LDA on r2SCAN+rVV10 geometries predicts that a vacancy of Pb paired with a vacancy of O at the 180° domain wall on (100) in tetragonal PbTiO3 (with a and b clamped to SrTiO3, charge 0, defect at (0, 0, 0) and (-0.5, 0, -0.5) of the non-polar parent's cell, one defect per 65 Å² of wall, wall moving held flat) (remark: not checked against measurements; may not be converged with the cell's length) has a domain-wall step barrier through the defect, easier direction of 0.294 eV, a barrier to the wall stepping through the defect in the less favourable direction of 0.688 eV, a maximum cumulative energy rise as the domain wall passes the defect, easier direction of 0.644 eV, an overall barrier to wall passage through the defect, higher-barrier direction of 1.113 eV and a pristine-wall migration barrier for the same area of wall of 0.360 eV.

r2SCAN+rVV10 gives Mg_Al at the 180° domain wall parallel to (101̄0) in hexagonal wurtzite AlN (IDB* zigzag wall, q = -1, 93 Å² of wall per defect, wall kept planar as it moves) (remark: not checked against measurements; uncorrected for its images' field, which can attract the wall) a domain-wall step barrier through the defect, easier direction of 3.008 eV, a barrier to the wall stepping through the defect in the less favourable direction of 3.215 eV, a maximum cumulative energy rise as the domain wall passes the defect, easier direction of 3.215 eV and an overall barrier to wall passage through the defect, higher-barrier direction of 3.253 eV.

PBEsol on r2SCAN+rVV10 geometries gives a vacant O site at the 180° domain wall lying in the (010) plane of the polar o-phase (Pca2₁) of ZrO₂ (Pbca-type wall (tetragonal X2⁻ mode changes sign, polar layers in register), net charge 0, defect at fractional position (0.25, 0.75, 0.25) of the nonpolar parent, O site with CN = 3, wall area 54 Å² per defect, wall migration by the shift-across path (O crosses the cation plane)) (remark: not checked against measurements) a domain-wall step barrier through the defect, easier direction of 0.562 eV, a barrier to the wall stepping through the defect in the less favourable direction of 0.623 eV, a maximum cumulative energy rise as the domain wall passes the defect, easier direction of 0.688 eV, an overall barrier to wall passage through the defect, higher-barrier direction of 0.707 eV and a pristine-wall migration barrier for the same area of wall of 0.650 eV.

PBEsol on r2SCAN+rVV10 geometries gives La on the Hf sublattice paired with a missing O atom at the 180° ferroelectric domain wall on (010) in polar orthorhombic (Pca2₁) HfO₂ (sign change of the tetragonal order parameter at a locally Pbca wall, polar sheets in register, charge +1 defect at (x, y, z) = (0, 0, 0) and (0.25, -0.25, -0.25) of the nonpolar parent cell, 3-fold O site, one such defect every 53 Å² of wall, O crosses the metal plane during wall migration) (remark: not checked against measurements; the defect partly reverses its neighbours; the defect changes its form as the wall passes; a layer can be half reversed, so the wall's places are only nominal; the defect's form is only metastable; a lower path may be missing; a lower form on the path isn't counted; a well on the path isn't counted; uncorrected for its images' field, which can attract the wall) a domain-wall step barrier through the defect, easier direction of 0.989 eV and a barrier to the wall stepping through the defect in the less favourable direction of 1.221 eV.

PBEsol on r2SCAN+rVV10 geometries predicts that Nd substituting for Al at the 180° domain wall on (11-20) in wurtzite AlN (armchair inversion domain boundary, defect charge state 0, one defect per 107 Å² of wall area, wall kept planar as it moves) (remark: not checked against measurements) has a domain-wall step barrier through the defect, easier direction of 1.695 eV, a barrier to the wall stepping through the defect in the less favourable direction of 1.695 eV, a maximum cumulative energy rise as the domain wall passes the defect, easier direction of 2.026 eV, an overall barrier to wall passage through the defect, higher-barrier direction of 2.026 eV and a pristine-wall migration barrier for the same area of wall of 1.873 eV.

r2SCAN+rVV10 predicts that Ca on the Hf sublattice paired with a missing O atom at the 180° ferroelectric domain wall on (010) in polar orthorhombic (Pca2₁) Hf₀.₅Zr₀.₅O₂ (Pbca-like wall with tetragonal mode reversed and polar layers in registry, layered cation order along c, q = 0, defect pair at (0, 0, 0) and (0.25, -0.25, 0.25) in the nonpolar parent cell, 3-fold coordinated O site, one pair per 53 Å² of wall, wall motion with O passing through the cation plane) (remark: not checked against measurements) has a domain-wall step barrier through the defect, easier direction of 0.803 eV, a barrier to the wall stepping through the defect in the less favourable direction of 0.925 eV, a maximum cumulative energy rise as the domain wall passes the defect, easier direction of 0.841 eV, an overall barrier to wall passage through the defect, higher-barrier direction of 0.925 eV and a pristine-wall migration barrier for the same area of wall of 0.743 eV.

HSE06 on r2SCAN+rVV10 geometries gives tetragonal Mg-doped BaTiO₃ with the Mg_Ti–V_O pair sitting at its 180° (100) domain wall (a and b axes locked to SrTiO₃, migration of a wall held planar, one defect pair per 65 Å² of wall, overall charge 0, nonpolar parent-cell positions (0.5, 0.5, 0.5) and (0.5, 0.5, 0)) (remark: not checked against measurements; the defect partly reverses its neighbours; may not be converged with the cell's length) a domain-wall step barrier through the defect, easier direction of 0.168 eV, a barrier to the wall stepping through the defect in the less favourable direction of 0.174 eV, a maximum cumulative energy rise as the domain wall passes the defect, easier direction of 0.440 eV and an overall barrier to wall passage through the defect, higher-barrier direction of 0.479 eV.

LDA on r2SCAN+rVV10 geometries predicts that substitutional cerium at the Hf site in the 180° polarization domain wall lying on (010) in Pca2_1 Hf₀.₅Zr₀.₅O₂ (opposite sign of tetragonal distortion in the two domains, no polar-layer offset, local Pbca structure, cations layered along [001], defect of charge 0 at fractional coordinates (0, 0, 0) of the paraelectric parent, wall area 53 Å² per defect, oxygen crosses the cation plane as the wall moves) (remark: not checked against measurements) has a domain-wall step barrier through the defect, easier direction of 0.808 eV, a barrier to the wall stepping through the defect in the less favourable direction of 0.862 eV, a maximum cumulative energy rise as the domain wall passes the defect, easier direction of 0.851 eV, an overall barrier to wall passage through the defect, higher-barrier direction of 0.863 eV and a pristine-wall migration barrier for the same area of wall of 0.766 eV.

HSE06 on r2SCAN+rVV10 geometries gives substitutional fluorine at the O site in the 180° polarization domain wall lying on (010) in Pca2_1 HfO₂ (wall without tetragonal-mode reversal or polar-layer shift, moving with O kept inside its metal tetrahedron, one q = +1 defect per 53 Å² of wall, located at (0.25, 0.25, 0.25) in the non-polar parent cell, 4-fold O site) (remark: not checked against measurements; uncorrected for its images' field, which can attract the wall) a domain-wall step barrier through the defect, easier direction of 0.007 eV, a barrier to the wall stepping through the defect in the less favourable direction of 0.434 eV, a maximum cumulative energy rise as the domain wall passes the defect, easier direction of 0.788 eV and an overall barrier to wall passage through the defect, higher-barrier direction of 0.789 eV.

r2SCAN+rVV10 predicts that In in place of Al at the 180° domain wall on (10-10) in wurtzite AlN (the zigzag inversion boundary IDB*, charge 0, one defect per 185 Å² of wall, wall moving held flat) (remark: not checked against measurements) has a domain-wall step barrier through the defect, easier direction of 6.143 eV, a barrier to the wall stepping through the defect in the less favourable direction of 6.230 eV, a maximum cumulative energy rise as the domain wall passes the defect, easier direction of 6.308 eV, an overall barrier to wall passage through the defect, higher-barrier direction of 6.318 eV and a pristine-wall migration barrier for the same area of wall of 6.034 eV.

LDA on r2SCAN+rVV10 geometries gives substitutional yttrium at the Hf site in the 180° polarization domain wall lying on (010) in Pca2_1 Hf₀.₅Zr₀.₅O₂ (with the tetragonal pattern kept and the polar layers in register, cations ordered in planes that alternate along c, at -2% biaxial strain across the polar axis, charge -1, defect at (0, 0, 0) of the non-polar parent's cell, one defect per 53 Å² of wall, wall moving with oxygen staying in its cation tetrahedron) (remark: not checked against measurements; the periodic cell distorts the wall's potential step; a lower state, in which the wall leaves or distant rows reverse, isn't counted; corrected for a drift in the clean cell's energy; no true barrier, as the top lies below an end in this method; uncorrected for its images' field, which can attract the wall) a domain-wall step barrier through the defect, easier direction of -0.044 eV and a barrier to the wall stepping through the defect in the less favourable direction of 0.254 eV.

r2SCAN on r2SCAN+rVV10 geometries gives Sc dopant on the Ti sublattice at the (100)-plane 180° domain wall in tetragonal PbTiO₃ (coherently strained on SrTiO₃, defect in the -1 charge state at (0.5, 0.5, 0.5) of the non-polar reference cell, areal defect density on the wall 1/65 Å⁻², flat-wall migration) (remark: not checked against measurements; uncorrected for its images' field, which can attract the wall) a domain-wall step barrier through the defect, easier direction of 0.200 eV, a barrier to the wall stepping through the defect in the less favourable direction of 0.201 eV, a maximum cumulative energy rise as the domain wall passes the defect, easier direction of 0.440 eV and an overall barrier to wall passage through the defect, higher-barrier direction of 0.440 eV.

LDA on r2SCAN+rVV10 geometries predicts that a proton bound to oxygen at the 180-degree domain wall on (100) in polar orthorhombic (Pca21) ZrO₂ (wall without tetragonal-mode reversal or polar-layer shift, moving with O kept inside its metal tetrahedron, one q = +1 defect per 51 Å² of wall, located at (0.25, 0.75, 0.25) in the non-polar parent cell, 3-fold O site) (remark: not checked against measurements; the fixed cell favours places midway through a step; depends on the cell's width; a lower path may be missing; uncorrected for its images' field, which can attract the wall) has a domain-wall step barrier through the defect, easier direction of 0.507 eV, a barrier to the wall stepping through the defect in the less favourable direction of 0.529 eV, a maximum cumulative energy rise as the domain wall passes the defect, easier direction of 0.585 eV and an overall barrier to wall passage through the defect, higher-barrier direction of 0.592 eV.

LDA on r2SCAN+rVV10 geometries predicts that Hf in place of Al at the 180° domain wall on (21-30) in wurtzite AlN (an IDB* with a kink every 2½ cells, whose step moves those kinks, charge +1, one defect per 123 Å² of wall) (remark: not checked against measurements; uncorrected for its images' field, which can attract the wall) has a domain-wall step barrier through the defect, easier direction of 1.012 eV, a barrier to the wall stepping through the defect in the less favourable direction of 1.019 eV, a maximum cumulative energy rise as the domain wall passes the defect, easier direction of 1.510 eV and an overall barrier to wall passage through the defect, higher-barrier direction of 1.510 eV.

PBEsol on r2SCAN+rVV10 geometries predicts that substitutional hafnium at the Zr site in the 180° polarization domain wall lying on (100) in Pca2_1 Hf₀.₅Zr₀.₅O₂ (tetragonal pattern unchanged across the wall, polar layers unshifted, cations ordered in alternating planes ⊥ c, charge q = 0, defect position (0.5, 0, 0.5) in nonpolar parent-cell coordinates, wall area 51 Å²/defect, non-crossing wall motion (each O stays in its own cation tetrahedron)) (remark: not checked against measurements; the fixed cell favours places midway through a step; depends on the cell's width) has a domain-wall step barrier through the defect, easier direction of 0.315 eV, a barrier to the wall stepping through the defect in the less favourable direction of 0.315 eV, a maximum cumulative energy rise as the domain wall passes the defect, easier direction of 0.316 eV and an overall barrier to wall passage through the defect, higher-barrier direction of 0.317 eV.

r2SCAN on r2SCAN+rVV10 geometries predicts that substitutional gadolinium at the Hf site in the 180° polarization domain wall lying on (110) in Pca2_1 Hf₀.₅Zr₀.₅O₂ (with the tetragonal pattern reversed and the polar layers in register, cations ordered in planes that alternate along c, charge -1, defect at (0.5, 0.5, 0) of the non-polar parent's cell, one defect per 74 Å² of wall, wall moving with oxygen crossing the cation plane) (remark: not checked against measurements; depends on the cell's width; uncorrected for its images' field, which can attract the wall) has a domain-wall step barrier through the defect, easier direction of 0.192 eV, a barrier to the wall stepping through the defect in the less favourable direction of 0.422 eV, a maximum cumulative energy rise as the domain wall passes the defect, easier direction of 0.418 eV and an overall barrier to wall passage through the defect, higher-barrier direction of 0.452 eV.

LDA on r2SCAN+rVV10 geometries predicts that Be in place of Hf at the 180° domain wall on (010) in polar orthorhombic (Pca21) Hf0.5Zr0.5O2 (with the tetragonal pattern reversed and the polar layers in register, which is locally Pbca, cations ordered in planes that alternate along c, charge -2, defect at (0, 0, 0) of the non-polar parent's cell, one defect per 53 Å² of wall, wall moving with oxygen crossing the cation plane) (remark: not checked against measurements; uncorrected for its images' field, which can attract the wall) has a domain-wall step barrier through the defect, easier direction of 0.840 eV, a barrier to the wall stepping through the defect in the less favourable direction of 0.904 eV, a maximum cumulative energy rise as the domain wall passes the defect, easier direction of 0.914 eV and an overall barrier to wall passage through the defect, higher-barrier direction of 0.932 eV.

r2SCAN+rVV10 predicts that the Sc-for-Al and O-for-N co-substitution pair at the (101̄0) 180° domain wall of wurtzite-structure AlN (IDB* (zigzag) domain wall, total defect charge q = +1, defect at x, y, z = (0.333, 0.667, 0) and (0.667, 0.333, 0) in the non-polar parent phase cell, one per 93 Å² of wall area, no bowing or kinks during wall motion) (remark: not checked against measurements; uncorrected for its images' field, which can attract the wall) has a domain-wall step barrier through the defect, easier direction of 2.495 eV, a barrier to the wall stepping through the defect in the less favourable direction of 2.505 eV, a maximum cumulative energy rise as the domain wall passes the defect, easier direction of 3.226 eV and an overall barrier to wall passage through the defect, higher-barrier direction of 3.283 eV.

r2SCAN+rVV10 predicts that Ti_Al at the 180° domain wall parallel to (213̄0) in hexagonal wurtzite AlN (IDB*-type boundary kinked every 2½ cells, advancing by displacement of its kinks, defect in the +1 charge state, 82 Å² of wall per defect) (remark: not checked against measurements; uncorrected for its images' field, which can attract the wall) has a domain-wall step barrier through the defect, easier direction of 0.798 eV, a barrier to the wall stepping through the defect in the less favourable direction of 0.798 eV, a maximum cumulative energy rise as the domain wall passes the defect, easier direction of 1.102 eV and an overall barrier to wall passage through the defect, higher-barrier direction of 1.144 eV.

LDA on r2SCAN+rVV10 geometries gives B_Al at the 180° domain wall parallel to (101̄0) in hexagonal wurtzite AlN (IDB* zigzag wall, q = 0, 93 Å² of wall per defect, wall kept planar as it moves) (remark: not checked against measurements) a domain-wall step barrier through the defect, easier direction of 2.765 eV, a barrier to the wall stepping through the defect in the less favourable direction of 2.803 eV, a maximum cumulative energy rise as the domain wall passes the defect, easier direction of 3.113 eV, an overall barrier to wall passage through the defect, higher-barrier direction of 3.114 eV and a pristine-wall migration barrier for the same area of wall of 2.976 eV.

r2SCAN+rVV10 predicts that Zr_Al at the 180° domain wall parallel to (213̄0) in hexagonal wurtzite AlN (IDB*-type boundary kinked every 2½ cells, advancing by displacement of its kinks, defect in the +1 charge state, 82 Å² of wall per defect) (remark: not checked against measurements; uncorrected for its images' field, which can attract the wall) has a domain-wall step barrier through the defect, easier direction of 0.704 eV, a barrier to the wall stepping through the defect in the less favourable direction of 0.716 eV, a maximum cumulative energy rise as the domain wall passes the defect, easier direction of 1.114 eV and an overall barrier to wall passage through the defect, higher-barrier direction of 1.116 eV.

HSE06 on r2SCAN+rVV10 geometries gives Y_Al at the 180° domain wall parallel to (112̄0) in hexagonal wurtzite AlN (a-plane (armchair) inversion domain boundary, q = 0, one defect in every 107 Å² of boundary, no bowing during motion) (remark: not checked against measurements) a domain-wall step barrier through the defect, easier direction of 1.823 eV, a barrier to the wall stepping through the defect in the less favourable direction of 1.823 eV, a maximum cumulative energy rise as the domain wall passes the defect, easier direction of 2.118 eV, an overall barrier to wall passage through the defect, higher-barrier direction of 2.118 eV and a pristine-wall migration barrier for the same area of wall of 2.017 eV.

HSE06 on r2SCAN+rVV10 geometries gives P_N at the 180° domain wall parallel to (101̄0) in hexagonal wurtzite AlN (IDB* zigzag wall, q = 0, 93 Å² of wall per defect, wall kept planar as it moves) (remark: not checked against measurements) a domain-wall step barrier through the defect, easier direction of 3.268 eV, a barrier to the wall stepping through the defect in the less favourable direction of 3.293 eV, a maximum cumulative energy rise as the domain wall passes the defect, easier direction of 3.411 eV, an overall barrier to wall passage through the defect, higher-barrier direction of 3.441 eV and a pristine-wall migration barrier for the same area of wall of 3.071 eV.

PBEsol on r2SCAN+rVV10 geometries predicts that a proton bound to O at the 180° domain wall on (100) in tetragonal BaTiO3 (coherently strained on SrTiO₃, defect in the +1 charge state at (0.5, 0.5, 0) of the non-polar reference cell, areal defect density on the wall 1/65 Å⁻², flat-wall migration) (remark: not checked against measurements; uncorrected for its images' field, which can attract the wall) has a domain-wall step barrier through the defect, easier direction of 0.169 eV, a barrier to the wall stepping through the defect in the less favourable direction of 0.179 eV, a maximum cumulative energy rise as the domain wall passes the defect, easier direction of 0.337 eV and an overall barrier to wall passage through the defect, higher-barrier direction of 0.338 eV.